Simulation summary

| crystal | space group | measured | functional | ρ [g/cm^3] | cohesive energy [eV per atom] | DOS at the Fermi level [per eV per atom] |
|---|---|---|---|---|---|---|
| β-elemental tin | I41/amd | density = 7.3 g/cm³ (white tin, 293 K), cohesive energy = 3.12 eV per atom (heats of formation) | r2SCAN+rVV10 | 7.27 | 3.39 | 0.429 |